Simulation summary

LAK predicts that the (10$\bar{1}$0) wurtzite GaN surface (11.0 Å film) has an ionization energy of 5.9 eV. In experiments on GaN (P63mc), the ionisation energy is 7.5 eV (p-type; sum of electron affinity and band gap).
revTPSS gives the neutral V$_\text{Sn}$ defect in Si$_2$GeSn (Pmm2, orthorhombic) (under +2% of biaxial strain in the (001) plane ({001} on the underlying tetragonal axes), 32-atom cell) a computed gap between filled and empty levels of 0.000 eV.
PBEsol gives an ultrathin sheet of Sb$_2$Se$_2$S a formation energy of -0.2 eV per atom.
r2SCAN gives Hf2Au3In3 (P-4m2) a volume of 20 Å³ per atom.
PBE predicts that PtNiAl3 (P3m1) has a density of states within about 0.2 eV of the Fermi level of 0.218 states/eV per atom, a shear modulus (Hill average) of 77.45 GPa, a Young's modulus (Hill average) of 195.9 GPa, an elastic constant C11 of 226.9 GPa, an elastic constant C12 of 89.02 GPa and an elastic constant C13 of 84.66 GPa.
PET-OMat-S (machine-learned potential) predicts that Ga substituting for Ti in HfTiO4 (I-4m2) (under -1.6% of biaxial strain in the (001) plane, 1 in 5) has a substitution energy of 5.2 eV.
PBE gives CoFeMo$_3$CrB$_4$ (Pm, monoclinic) a volume of 10 Å³ per atom.
WC gives FeCo5 (Cm) a magnetic moment of 1.7 μB per atom.